DFT results

Within transition-state theory on r²SCAN-D4//PBE0-D3(BJ), the gas-phase reaction Hf(NEtMe)4 + H2O → Hf(NEtMe)3(OH) + HNEtMe (remark: not checked against measurements; the reactants first form a complex; the barrier from the reactants' complex may be much higher) is found to have a log10 of the pseudo-first-order rate constant in s⁻¹ at 100 Pa of co-reactant and 200 °C of 4.5, a log10 of the pseudo-first-order rate constant in s⁻¹ at 100 Pa of co-reactant and 300 °C of 4.0 and a log10 of the pseudo-first-order rate constant in s⁻¹ at 100 Pa of co-reactant and 400 °C of 3.8.
Within r²SCAN+rVV10, the reaction AsH3(g) + CH3* → AsH2* + CH4(g) (exchange with a surface group; the molecule's H atom bonds to the surface group's C atom, and the rest of the molecule stays on the surface) at a surface Ga atom on otherwise clean GaAs(110) (a neighbouring As bears H, 1.35 nm² cell) (remark: not checked against measurements; the barrier may be largely the molecule's release from another site) is found to have a ΔE‡ (from the adsorbed state) of 1.76 eV, a relative energy of the transition state (zero = separated reactants) of 1.03 eV and an energy barrier of the reverse surface reaction, from adsorbed products of 1.83 eV.
Within r²SCAN+rVV10, one Ar atom in Si<sub>40</sub>C<sub>44</sub>H<sub>60</sub> model of a-SiC:H at 42 at% H (remark: not checked against measurements; the glass is a bond-switching model) is found to have an E<sub>sol</sub> (most stable site, vs. free gas, < 0 if bound, median of 5 cells) of 0.02 eV and a dissolution energy at the most favorable site including zero-point energy (referenced to the free gas, negative for binding, median across 5 cells) of 0.04 eV.
Within ωB97X-D3(BJ), the TS for the abstraction NbF<sub>5</sub> + SiH<sub>3</sub> → NbF<sub>4</sub> + SiH<sub>3</sub>F in the gas phase (S = 1/2 pathway) is found to have an imaginary frequency magnitude of 144 cm⁻¹, a niobium–silicon interatomic distance for the additional bond joining the reactants of 2.82 angstrom, a Mayer bond order (MBO) of the additional Nb–Si bond linking the reactants of 0.48, a total Hirshfeld charge of the reactant 1 fragment of -0.16 e and a summed atomic spin populations Σρ_spin of the reactant 1 fragment of 0.49.
Within r²SCAN+rVV10//rev-vdW-DF2, RuCl(ads) on O-precovered Ru(0001) with an O areal density of 11.8 × 10^14 cm⁻² (1.02 nm² surface supercell) (remark: the same calculation in rev-vdW-DF2 missed its lab check on clean surfaces) is found to have a formation energy referenced to solid Ru and gas-phase HCl and H<sub>2</sub> of 0.90 eV and a coverage-induced change in adsorption energy from the clean surface (positive if weaker) of 1.28 eV.
RuCp2 adsorbed on amorphous SiO2 with 4.1 F per nm² (not dissociated, surface concentration 0.69E14 cm-2) was studied in r²SCAN+rVV10 (remark: one small patch, and a learned potential made the glass; the surface is metastable, as it has a lower form), where its d<sub>min</sub>(H_ads···Si_surf), nonbonded equals 2.97 angstrom.
Within HSE06 on r²SCAN geometries, an H atom (neighbours Zn at 1.81 Å (which has 4 O); nearest O at 2.17 and 2.25 Å) with the most spin in its sphere at interstitial H (charge 0; as H on metal; nearest metals Zn at 1.8 Å, Zn at 2.3 Å, Zn at 2.4 Å, Ga at 2.7 Å and Ga at 2.8 Å) in amorphous GaZnO_x (Ga/Zn = 1/2) (remark: a learned potential made the glass; the structure isn't a minimum in HSE06; this form is never the stable one in HSE06) is found to have an isotropic ¹H HFCC of 1046 MHz, a smallest-magnitude principal value of the ¹H hyperfine tensor of 1039 MHz, a ¹H HFCC (intermediate-magnitude principal component) of 1048 MHz and a largest-magnitude principal value of the ¹H hyperfine tensor of 1051 MHz.
Within ωB97M-V//r²SCAN+rVV10, the reaction Ge2H6(g) + H* → GeH3* + GeH4(g) (exchange with a surface group; the molecule's Ge atom gives one of its own H atoms to the leaving group, and takes the surface's) at a surface Si atom on H-covered Si<sub>0.5</sub>Ge<sub>0.5</sub>(001)-(2×1) under −2.0% epitaxial strain, commensurate with Si (surface cell area 2.36 nm²) (remark: not checked against measurements; one random arrangement of the alloy) is found to have an E<sub>ads</sub> before reaction (negative = bound) of -0.50 eV, a reaction energy with both reactants and products at infinite separation of -0.16 eV, an E<sub>rxn</sub> with the gaseous product still adsorbed, relative to the separated reactants of -0.37 eV and an energy of desorption of the gaseous product of 0.21 eV.